We ran r2SCAN + SOC on monoclinic Ta4HfBa3O15 in Pc and found that its valence-band spin-splitting energy is 0.00 meV and its spin splitting ΔCB is 21 meV.
When trigonal ZnPd2Y3 in P-3m1 is calculated with r²SCAN, the ħω_p is 4.19 eV, the root-mean-square Fermi velocity is 4.97 ×10⁵ m/s, the ρ·λ is 14.9 ×10⁻¹⁶ Ω m², the minimum plasma frequency is 3.80 eV, the plasma frequency along the direction where it is highest is 4.37 eV and the resistivity × MFP along the best axis is 13.7 ×10⁻¹⁶ Ω m².
When PtP2O7 in P-1 is calculated with HSE, the calculated Eg^dir is 3.44 eV, the calculated SOC-corrected band gap is 3.42 eV and the calculated min. direct gap (incl. SOC) is 3.52 eV.
When TiNi3-type Pd3Th is calculated with r²SCAN, the bulk modulus K is 149 GPa.
We ran r2SCAN+U+rVV10 on InTiVBr6 in C2 and found that its hole effective mass mh* at 12° from the (001) normal is 1.5 m_e, its effective hole mass parallel to b is 2.4 m_e and its mh* (12° from a) is 5.5 m_e.
When Rb2Zn3AcF12 in R-3m is calculated with r²SCAN, the ħω_p is 0.93 eV, the root-mean-square Fermi velocity is 0.99 ×10⁵ m/s, the ρ·λ is 62.1 ×10⁻¹⁶ Ω m², the minimum plasma frequency is 0.19 eV, the plasma frequency along the direction where it is highest is 1.13 eV and the resistivity × MFP along the best axis is 42.4 ×10⁻¹⁶ Ω m².
When monoclinic SnTiKCl6 in C2/c is calculated with r2SCAN+U+rVV10, the n-type DOS effective mass is 9.0 m_e, the conduction band effective density of states Nc at room temperature is 6.7e+20 per cm³, the splitting between the lowest CB and the next like-spin CB is 0.00 eV, the energy separation to the opposite-spin conduction band minimum is 0.67 eV, the hole effective mass is 3.7 m_e and the density of states effective mass of holes is 6.3 m_e.
We ran r2SCAN shifted to the HSE06 gap on Ba4PtTi3O12 in P3m1 and found that its long-wavelength refractive index is 2.26, its electronic dielectric constant is 5.11, its index of refraction n for 589 nm light is 2.35, its Δn (long-wavelength limit) is 0.054, its birefringence value (Δn) at λ = 589 nm is 0.074 and its absorption threshold for vertical transitions at α = 1 μm⁻¹ is 2.89 eV.
We ran r²SCAN on tetragonal Cu2Sr2Ba in P4/mbm and found that its barium 5d density of states at the Fermi energy per eV per barium atom is 0.94, its strontium 4d density of states at the Fermi energy per eV per strontium atom is 0.45 and its copper 3d density of states at the Fermi energy per eV per copper atom is 0.037.
When orthorhombic Hf4LaN6 in Cmcm is calculated with r²SCAN, the average volume of lanthanum atoms by Bader partitioning is 17.5 Å^3, the average volume of hafnium atoms by Bader partitioning is 10.8 Å^3 and the average volume of nitrogen atoms by Bader partitioning is 13.5 Å^3.
We ran r²SCAN on cubic SnPtTe in P213 and found that its energy above the hull (EAH) is 14 meV atom⁻¹, its E_coh is 4.29 eV per atom, its crystal density is 10.46 g/cm^3 and its formation enthalpy with spin-orbit coupling is -0.532 eV per atom.
When monoclinic PaCu2K2Te4 in C2/m is calculated with r2SCAN+rVV10 shifted to the HSE06 gap, the calculated absorption threshold measured from the band-gap energy is 0.72 eV, the absorption threshold for vertical transitions at α = 10 μm⁻¹ is 2.43 eV, the direct absorption coefficient at 589 nm is 3.2 per μm and the ideal PCE at 0.5 μm absorber thickness (direct transitions only) is 20.1 %.
When Mg2RhIn2 in Ibam is calculated with r²SCAN, the first-neighbor distance r(Mg–Rh) is 2.69 Å and the first-neighbor distance r(Rh–In) is 2.70 Å.
When orthorhombic ThEuTe6 in Amm2 is calculated with r2SCAN+rVV10, the E_f is -1.09 eV per atom.
We ran r2SCAN+rVV10 on AgCuSnTe3 in P21/m and found that its mean Bader charge on silver atoms is 0.17 e, its mean Bader charge on copper atoms is 0.15 e, its mean Bader charge on tin atoms is 0.69 e and its mean Bader charge on tellurium atoms is -0.33 e.
We ran HSE on cubic InBiBa2O6 in Fm-3m and found that its calculated VBM–CBM gap is 0.89 eV.
When Ba3In2TeO9 in P-3m1 is calculated with r²SCAN, the first-neighbor distance r(Te–O) is 1.94 Å, the first-neighbor distance r(In–O) is 2.08 Å and the first-neighbor distance r(Ba–O) is 2.84 Å.
When hexagonal Sn3ZnNb5 in P63/mcm is calculated with r²SCAN, the occupation n_4d per Nb atom is 4.5, the occupied Nb 4d band center relative to the Fermi level is -2.30 eV, the occupation n_3d per Zn atom is 9.9, the occupied Zn 3d band center relative to the Fermi level is -7.58 eV, the occupation n_5s per Sn atom is 1.2 and the occupied Sn 5s band center relative to the Fermi level is -8.45 eV.
When LaCoNi2 in R3m is calculated with r²SCAN, the first-neighbor distance r(Co–Ni) is 2.36 Å, the nearest-neighbour spacing d(Ni–Ni) is 2.39 Å and the first-neighbor distance r(La–Co) is 2.69 Å.
When VCrMnIr in F-43m is calculated with r²SCAN, the E_f is -0.33 eV per atom.
We ran r²SCAN on monoclinic Ga3Ba6O in P21 and found that its slope of ln(magnetic moment) vs. ln(volume) is 0.52 and its bulk modulus (K) is 16.0 GPa.
We ran r²SCAN on Zr3TaSi2 in Fmm2 and found that its ρλ along the worst axis is 45.1 ×10⁻¹⁶ Ω m².
We ran r²SCAN on monoclinic CrLuOS2 in C2/m and found that its occupation n_5d per Lu atom is 1.3, its DOS-weighted average of E − E_VBM over occupied Lu 5d states is -4.15 eV, its occupation n_4f per Lu atom is 14, its DOS-weighted average of E − E_VBM over occupied Lu 4f states is -4.49 eV, its occupation n_3d per Cr atom is 4.5 and its DOS-weighted average of E − E_VBM over occupied Cr 3d states is -2.58 eV.
When Zr6MnBi2 in P-62m is calculated with r²SCAN, the first-neighbor distance r(Zr–Mn) is 2.67 Å and the first-neighbor distance r(Zr–Bi) is 3.06 Å.